Calculated properties

| crystal | space group | system | theory | remark | result |
|---|---|---|---|---|---|
| a-InGaZnO (In:Ga:Zn = 4:2:3) | - | O atom (bonded to 1 In, 2 Ga and 1 Zn at 1.93 to 2.22 Å), quenched, defect-free, sample ID 1 | LAK on r2SCAN geometries | such values missed their lab check; a learned potential made the glass | NQCC C_Q for ¹⁷O -2.27 MHz |
| gas-phase addition of N₂H₄ to MoO₂F₂ to form MoO(NH₂NH)(OH)F₂ | - | - | ωB97X-D3(BJ) | - | entropy of activation at 298 K with respect to the free reactants (singlet channel, 1 bar standard state) -177.2 J/(mol K); zero-point energy of the singlet transition state relative to the separated reactants -4.5 kJ mol⁻¹ |
| (2×1) structure of the clean Si₀.₂₅Ge₀.₇₅(001) surface | - | reaction BH3(g) → BH2* + H* (dissociative adsorption) at the two atoms of one dimer (bare Si and bare Si), 2.51 nm² surface cell | HSE06-D3(BJ)//r2SCAN+rVV10 | r2SCAN+rVV10 missed its lab check on barriers; one random arrangement of the alloy | activation barrier relative to the adsorbed state 0.10 eV; transition-state energy relative to the separated reactants -2.02 eV; reverse barrier height Eb,rev 0.01 eV |
| TiO₂/ZrO₂ superlattice (rutile phase, (001) stacking) | - | 7 and 1 cation planes in turn, stress-free, space group Pmna | r2SCAN+rVV10 | not checked against measurements | mean Ti–X distance (X = bonded atom) 1.953 angstrom; shortest bond distance involving titanium 1.873 angstrom; effective coordination number of Ti 5.8; largest deviation of Ti from its ideal lattice site 0.16 angstrom; mean Zr–X distance (X = bonded atom) 2.077 angstrom; shortest bond distance involving zirconium 2.067 angstrom |
| AlN(10-10), with one OH on each top Al and one H on each top N, after adsorbing 2.2 HF per nm² | - | 0.93 nm² surface cell | r2SCAN+rVV10 | a rebuilt layer, which a real surface needn't reach; the starting surface has a lower form | mean net Bader charge before modification, lifted surface N atoms bonded to 1 added H atoms -2.09 e; average Bader charge after modification on lifted surface N bonded to 1 added H -1.27 e; mean interatomic distance r(N–Al) in the unmodified structure for back bonds that remain intact when surface N binds 1 added H and is lifted 1.896 angstrom; average length of the remaining back bonds to Al on the modified surface, for lifted surface N binding 1 added H 1.920 angstrom |
| Sc-doped layered hexagonal GaN (4.17% of cation sites, layers held flat) | - | fully relaxed, single Ga₄₆Sc₂N₄₈ SQS | r2SCAN+rVV10 | - | average volume per cation 22.33 Å^3; lattice parameter ratio c/a 1.410 |
| β-Si₃N₄(0001) (NH₂: 6.0 nm⁻², NH: 6.0 nm⁻²) | - | band of the N-H stretch of weakly hydrogen-bonded NH bonded to two Si (one mode per cell) at the reacting site before the step N-H* + Hf(NEtMe)4 → N-Hf(NEtMe)3* + HNEtMe, cell area 1.5 nm² | r2SCAN+rVV10 | such values missed their lab check in r2SCAN+rVV10 | harmonic vibrational frequency 3394 cm⁻¹; harmonic wavenumber ν̃ of the deuterated analogue (D instead of H) 2480 cm⁻¹ |
| reaction Mo((CH3)3CN)* → Mo(CH3C(CH2)(CH3)N)* + H* on Si-terminated Mo3Si(110) | - | - | harmonic transition-state theory on rev-vdW-DF2 | this method missed its lab check on barriers; the barrier may be too low, as DFT didn't follow the whole path | log₁₀ of the forward rate constant kf (s⁻¹) at 200 °C 5.3; log₁₀ of the forward rate constant kf (s⁻¹) at 300 °C 6.6; log₁₀ of the forward rate constant kf (s⁻¹) at 400 °C 7.6; log10 of the reverse reaction rate per site in s⁻¹ at unit coverages and 300 °C 11.4 |
| amorphous InGaO_x (In/Ga = 3/1) | - | O atom (bonded to 2 In and 1 Ga; to 3 In and 1 Ga without the defect; 2.13 Å from the defect) at an O vacancy holding one H (charge +1; as H on metal; the missing O was bonded to 4 In; nearest metals In at 2.1 Å, In at 2.2 Å, In at 2.3 Å, In at 3.0 Å and Ga at 3.3 Å) | LAK on r2SCAN geometries | such values missed their lab check; a learned potential made the glass | NQCC C_Q for ¹⁷O 3.01 MHz |
| InSb | F-43m | antiphase boundary on (110), after sliding sideways from the ideal structure, under 2% tensile biaxial strain in the plane, repeated every 30 Å | HSE06 on r2SCAN geometries | not checked against measurements; the cell has little or no gap | calculated energy gap Eg of the pristine crystal (no fault) 0.052 eV |
| gas-phase dissociative ionization e⁻ + HiPr-amd → iPr-amd + H⁺ + 2 e⁻ | - | parent molecule: N,N'-diisopropylacetamidine | ωB97M-V//ωB97X-D3(BJ) | - | thermodynamic threshold (T = 0 K) 17.52 eV |
| gaseous MnO2 | - | name: manganese dioxide | ωB97M-V//ωB97X-D3(BJ) | - | ΔE_relax (anion, neutral geometry → anion geometry) -0.26 eV |
| Al₂O₃ | R-3c | α-Al2O3 structure type, biaxial tension, εxx = εyy, σzz = 0, z ⊥ (0001) | r2SCAN | - | average biaxial true stress at 0.8% equibiaxial strain 4.71 GPa; average biaxial true stress at 2% equibiaxial strain 11.4 GPa; average biaxial true stress at 4% equibiaxial strain 21.3 GPa; average biaxial true stress at 6% equibiaxial strain 29.8 GPa; average biaxial true stress at 8% equibiaxial strain 37.1 GPa; average biaxial true stress at 10% equibiaxial strain 43.2 GPa |
| *SiH₃SiHSiH₃ → *SiH₃SiH + *SiH₃ on the Si-terminated (111) facet of NiSi₂ | - | - | optB88-vdW//rev-vdW-DF2 | the same calculation in rev-vdW-DF2 missed its lab check | intrinsic activation energy of the surface step, from the adsorbed reactant 0.62 eV |
| bare monoclinic HfO2(-111) | - | surface Hf atom (bonded to 6 O, and to O of the adsorbate; 1.0 Å below the adsorbate-free surface's top heavy atom; one of 2 alike) beside intact adsorbed acetylacetone (enol), coverage 0.76 per nm² | r2SCAN ΔSCF on r2SCAN+rVV10 geometries | its lab check passed, but had no case like this; at best metastable, as a reacted form is lower; less sure for a transition metal in a compound | ΔBE(Hf 4f7/2) vs. the substrate peak 0.06 eV; Hf 4f7/2 CLS in the initial-state approximation, relative to the substrate peak -0.05 eV; ΔBE_final(Hf 4f7/2) vs. substrate peak 0.11 eV |
| isolated neutral K–Rb diatomic system | - | collision: head-on, energy: CM frame, electronic state: lowest found | scalar-relativistic PBE0 | not checked against measurements | r_min at 1 eV 2.560 angstrom; r_min at 3 eV 2.198 angstrom; r_min at 10 eV 1.812 angstrom; r_min at 30 eV 1.466 angstrom; r_min at 100 eV 1.098 angstrom; r_min at 300 eV 0.811 angstrom |
| wurtzite ZnO | P63mc | vacancy of O next to a vacancy of Zn, charge +2, spin 1, about Cs symmetry, nucleus: Zn with 4 O at 1.93 to 2.00 Å, 2.0 Å from the atom with the most spin, mean of 2 alike | r2SCAN on HSE06 geometries | - | CQ(⁶⁷Zn) 11.7 MHz; Voronoi spin population of the atom 0.012 electrons |
| W | - | substitutional sulfur dopant (S_W) | RPBE | the same calculation in PBEsol missed its lab check | relaxation volume ΔV_rel -0.9 Å^3; (dE_f/dε_∥)_min over orientations, (110) biaxial strain, tension positive 18 meV/%; (dE_f/dε_∥)_max over orientations, (110) biaxial strain, tension positive 24 meV/%; dE_f/dε for uniaxial stress ∥ [100] (ε > 0 in tension, min. over orientations) 5 meV/%; dE_f/dε for uniaxial stress ∥ [100] (ε > 0 in tension, max. over orientations) 13 meV/% |
| gaseous BH(PH3) | - | name: hydrido(phosphine)boron | ωB97M-V//ωB97X-D3(BJ) | - | B 2p character of the excess-electron orbital in the relaxed anion 51 %; B 2s character of the excess-electron orbital in the relaxed anion 21 %; H 1s character of the excess-electron orbital in the relaxed anion 13 %; P 3p character of the excess-electron orbital in the relaxed anion 5 %; proportion of the added electron's orbital lying outside the occupied shells of the free atoms at the optimized anion geometry 8 %; root-mean-square orbital radius r_rms of the excess electron (relaxed anion) 2.0 angstrom |
| Cl⁻ formation from gaseous Mo(CF₃)Cl₅ by electron-induced ion-pair dissociation, leaving a rearranged Mo(CF₃)Cl₄⁺ fragment | - | - | ωB97M-V//ωB97X-D3(BJ) | not checked against measurements; far from the other functionals | thermodynamic threshold (T = 0 K) 5.89 eV |
| GaAs | - | complex of an arsenic vacancy and interstitial hydrogen (V_As–Hᵢ), charge -1, spin 1/2, about C1 symmetry, nucleus: Ga with 3 As at 2.49 to 2.67 Å, 1 Ga at 2.73 Å and 1 H at 2.77 Å, 3.62 Å from the atom with the most spin | HSE06 | this charge is never the stable one; rough, as it's sensitive to the k-mesh; the isotropic part lacks core polarization | gallium-69 contact hyperfine constant 294 MHz; b(⁶⁹Ga) (axial hf term, A∥ = a + 2b) 5.82 MHz |
| gas-phase dissociative electron attachment e⁻ + Nb(OEt)3 → Nb(OEt)2 + OEt⁻ | - | - | ωB97M-V//ωB97X-D3(BJ) | not checked against measurements | thermodynamic threshold (T = 0 K) 2.65 eV |
| layered hexagonal (held flat) AlN with Lu on 8.33% of the cation sites | - | clamped to the wurtzite phase's (0001) plane at +1% biaxial strain, one quasi-random Al44Lu4N48 cell | HSE06 on r2SCAN+rVV10 geometries | this method missed its lab check | calculated band gap Eg (counting any defect levels) 4.1 eV |
| Ag solute at the Σ5(310)[001] STGB in fcc Cu | - | areal solute density 1/0.81 nm⁻² | RPBE | the same calculation in r2SCAN missed its lab check | segregation energy at the preferred site with respect to the substitutional position in bulk Cu (negative = exothermic) -0.66 eV |
| gas-phase ion-pair dissociation e⁻ + CF₃OCHF₂ → CF₃OCF₂⁺ + H⁻ + e⁻ | - | parent molecule: difluoromethyl trifluoromethyl ether | ωB97M-V//ωB97X-D3(BJ) | not checked against measurements | thermodynamic threshold (T = 0 K) 11.71 eV |
| bare Mo(110) | - | C atom (bonded to H, 2 C and Ru; one of 4 alike) of intact adsorbed tricarbonyl(1,3-cyclohexadiene)ruthenium, coverage 0.89 per nm² | r2SCAN ΔSCF on r2SCAN+rVV10 geometries | its lab check passed, but had no case like this; a charge-transfer final state, so the main line may lie higher | C 1s core-level binding energy relative to EF (calibrated against one experimental peak) 284.02 eV |
| atomic O adsorbed on bare RuO2(110) | - | coverage 0.85 per nm² | r2SCAN+rVV10 | this method missed its lab check; may include a change of the slab's magnetic state; the slab's magnetism is unchecked; the slab's magnetism is probably much exaggerated | adsorption energy (negative if bound) -3.88 eV; E_ads (vs. ½ O₂) -1.05 eV |
| coherently strained Au on Ta(100) | - | - | r2SCAN+rVV10 | - | ε = (a∥ − a0)/a0, with a0 from the film's own fcc (100) 13.6 %; pseudomorphic biaxial strain against a bcc (100) layer at unchanged atomic volume (positive if stretched) 1.2 % |
| SiFI₃* → SiFI₂* + I* on the Si-terminated tetragonal MoSi₂(112) surface | - | - | RPBE//rev-vdW-DF2 | an adsorbate has partly split | intrinsic activation energy of the surface step, from the adsorbed reactant 0.02 eV |
| Ru(EtCp)2 adsorbed on bare α-MoO3(010) | - | adsorbed as the whole molecule, 0.77 per square nanometre | r2SCAN+rVV10 | the gap nearly closes, so it's sensitive to the cell and method | adsorbate net charge from Bader analysis 0.70 e; adsorbate-induced shift of the vacuum level -2.08 eV; adsorbate spin magnetic moment from Hirshfeld partitioning (absolute value) 0.69 μ_B |
| gas-phase ion-pair formation e⁻ + Ir(cod) → Ir⁻ + cod⁺ + e⁻ | - | cod: 1,5-cyclooctadiene | ωB97M-V//ωB97X-D3(BJ) | not checked against measurements | thermodynamic threshold (T = 0 K) 10.13 eV |
| gas-phase reaction WF6 + cyclo[CH2SiH2CH2SiH2] → W(CH2SiH2CH2SiH2F)F5 | - | second reactant: a molecular model of a carbosilane ring of two Si; surface modeled: a low-k organosilicate | r2SCAN-D4//ωB97X-D3(BJ) | not checked against measurements | reaction enthalpy ΔHr (298 K) -59.4 kJ mol⁻¹ |